the gas-phase ion-pair formation e⁻ + PhNMe2 → Ph⁻ + NMe2⁺ (rearranged) + e⁻ (parent molecule: N,N-dimethylaniline) was studied in ωB97M-V//ωB97X-D3(BJ) (remark: not checked against measurements), where its thermochemical threshold at 0 K equals 8.64 eV.